First-principles data

crystal; system; theory; remark; result
amorphous TiO2 film surface with an areal OH density of 4.1/nm²; reaction O-H* + Ru(EtCp)(dmpd) → O-Ru(dmpd)* + EtCpH (Ru(EtCp)(dmpd) = (2,4-dimethylpentadienyl)(ethylcyclopentadienyl)ruthenium), 1.46 nm² cell; r²SCAN+rVV10; one patch of a glass that a learned potential made; length of the Ru-O bond created by the reaction, measured in the product 1.94 Å
amorphous Ta2O5 with 4.7 OH per nm²; reaction Ru(EtCp)2 → Ru(EtCp)* + EtCp* (Ru(EtCp)2 = bis(ethylcyclopentadienyl)ruthenium), 1.27 nm² cell; r²SCAN+rVV10; "one patch of a glass that a learned potential made; the slab has a lower form"; "length of the Ru-O bond created by the reaction, measured in the product 2.15 Å; length of the C-Ta bond created by the reaction, measured in the product 2.46 Å"
Cu2O(100) model of the Cu native oxide, with 5.6 bridging OH sites per nm²; reaction O-H* + Ru(EtCp)(NC4H4) → O-Ru(NC4H4)* + EtCpH (Ru(EtCp)(NC4H4) = (ethylcyclopentadienyl)(pyrrolyl)ruthenium), 1.43 nm² cell; r²SCAN+rVV10; -; length of the Ru-O bond created by the reaction, measured in the product 1.94 Å
hydroxylated monoclinic ZrO2(-111), with 4.5 bridging OH per nm²; reaction RuCpEt(CO)2 → Ru(C5H5)Et(CO)* + CO (RuCpEt(CO)2 = dicarbonyl(cyclopentadienyl)(ethyl)ruthenium), 1.33 nm² cell; r²SCAN+rVV10; -; length of the Ru-O bond created by the reaction, measured in the product 2.15 Å
amorphous HfO2 film surface with an areal OH density of 6.7/nm²; reaction Ru(EtCp)2 → Ru(EtCp)* + EtCp* (Ru(EtCp)2 = bis(ethylcyclopentadienyl)ruthenium), 1.19 nm² cell; r²SCAN+rVV10; one patch of a glass that a learned potential made; "length of the Ru-O bond created by the reaction, measured in the product 2.20 Å; length of the C-Hf bond created by the reaction, measured in the product 2.42 Å"
amorphous SiO2 with 4.1 OH per nm²; "reaction O-H* + O-Ru(C5H5)* → (O)2Ru* + CpH (later ligand exchange; following O-H* + RuCp2 → O-Ru(C5H5)* + CpH; the grafted Ru is bonded to one O and one OH of the surface), 1.45 nm² cell"; r²SCAN+rVV10; "may be largely strain; one patch of a glass that a learned potential made"; Ru-O internuclear distance across the new bond in the optimized product structure 1.95 Å
β-Si3N4(0001) surface terminated with 6.0 OH nm⁻² and 6.0 NH nm⁻²; reaction Ru(dmbd)(CO)3 → Ru(dmbd)(CO)2* + CO (Ru(dmbd)(CO)3 = tricarbonyl(2,3-dimethylbutadiene)ruthenium), 1.50 nm² cell; r²SCAN+rVV10; the slab has a lower form; length of the Ru-O bond created by the reaction, measured in the product 2.35 Å